Calculated properties

Q: What does r²SCAN give for trigonal Ag3Al2GaS6 (P31m, No. 157)?
A: The volume is 18 Å³/atom.

Task: estimate the SG4 result for orthorhombic Ca6Zn5Ga (Cmmm, No. 65).
Answer: calculated band gap 0.0 eV

Q: What does rev-vdW-DF2 give for monoclinic Ta2ZnBr5Cl (Cm, No. 8)?
A: The energy of formation is -0.9 eV/atom.

Task: estimate the PBEsol+SOC result for CsFeF4 (Pbcm) (remark: not the ground state).
Answer: largest spin moment on one atom 4.173 μB and largest orbital moment on one atom, in size 0.015 μB

Q: What does PBEsol give for W substituting for Ti (15-fold site) in Ti3SnN (Cmcm) (1 in 18)?
A: The lattice constant a is 3.087 Å, the lattice constant b is 11.34 Å, the lattice constant c is 8.337 Å, the mean distance from the doped site to its 2 nearest neighbours is 2.132 Å and the change in volume per atom is -0.167 %.

Q: What does MGGAC give for a neutral P vacancy (next to 3 Al and 1 In) in triclinic InAlPAs (P1, No. 1) (32-atom cell)?
A: The net spin moment of the cell is 1 μB and the largest spin moment on one atom is 0.154 μB.

Task: estimate the r²SCAN result for orthorhombic Cs2AgAuCl5F (Fmm2, No. 42) (remark: doubtful: two programs disagree under PBEsol).
Answer: calculated band gap 0.8 eV

Task: estimate the r2SCAN+D3(BJ) result for a two-dimensional structure of monoclinic HfZrS2Se2 (Pm, No. 6) (2 layers) (remark: doubtful).
Answer: ionization energy 6.1 eV

Task: estimate the SevenNet-l3i5 (machine-learned potential) result for a neutral O vacancy (site 1 of 4) in monoclinic RbLiCd3O4 (Cm, No. 8) (27-atom cell, from the pure elements).
Answer: defect formation energy 2.8 eV

Task: estimate the r2SCAN+D3(BJ) result for Cl-site Se in triclinic Hg3As2Cl2 (P-1, No. 2) (1 in 10).
Answer: lattice constant a 4.268 Å, lattice constant b 5.874 Å, lattice constant c 8.296 Å, mean distance from the doped site to its nearest neighbour 2.488 Å and change in volume per atom -2.145 %

Task: estimate the PBEsol result for a neutral Ti vacancy in HfTi3C2 (P-3m1) (36-atom cell).
Answer: density of states within about 0.4 eV of the Fermi level 0.808 states/eV per atom

Q: What does r²SCAN give for monoclinic NiCu5 (100) (C2/m, No. 12) (3.8 Å film)?
A: The mean distance to the nearest neighbour is 2.428 Å, the distance between the film's outermost nuclei is 2.400 Å and the shortest distance between two atoms is 2.400 Å.